Crystal; Symmetry; System; Functional; Result; lab value
rocksalt SnP; Fm-3m, no. 225; -; PBEsol; "mass density 5.929 g/cm3; average nearest-neighbor distance 2.757 Å; cell length a 5.514 Å; P-site bond length averaged over the 6 nearest neighbours 2.757 Å"; density = 5.86 g/cm³ (NaCl type, high-pressure phase quenched to ambient, powder X-ray diffraction), a = 5.536 Å (NaCl type)
AgMg; R-3m, no. 166; -; PBEsol; "mass density 6.066 g/cm3; average nearest-neighbor distance 2.884 Å; cell length a 3.014 Å; lattice parameter c 13.80 Å; Mg-site bond length averaged over the 12 nearest neighbours 2.949 Å"; AgMg (beta', Pm-3m): density = 6.013 g/cm³ (single crystal, 350 K)
Sc2GaAlO6; Cm, no. 8; -; r²SCAN; "mass density 4.254 g/cm3; average nearest-neighbor distance 1.924 Å; cell length a 11.81 Å; unit-cell edge length b 3.060 Å; lattice parameter c 6.377 Å; conventional unit cell angle β 106.9 °"; -
ReO3-type WO3; -; -1% axial strain in the [110] direction; PBEsol; "mass density 7.032 g/cm3; average nearest-neighbor distance 1.898 Å; shortest W nearest-neighbour distance 1.897 Å; longest W bond length in the first coordination shell 1.901 Å; average strain perpendicular to the loading direction 0.344 %"; unstrained WO3 (P21/c): density = 7.16 g/cm³ (specific gravity)